DFT results

According to EAM (force field), Pt2Cu4Al9 intermetallic (space group #164) (remark: doubtful: it relaxed to a cell whose proportions differ from the given one's by over 8%; without LO-TO splitting) has a highest Γ-point phonon frequency of 324 cm⁻¹. At the DFT (r2SCAN) level, CsCl-type ZrCu (uniaxial [111] strain of +4.5%) shows a softest optical mode frequency at q = 0 (negative if unstable) of 130.8 cm⁻¹.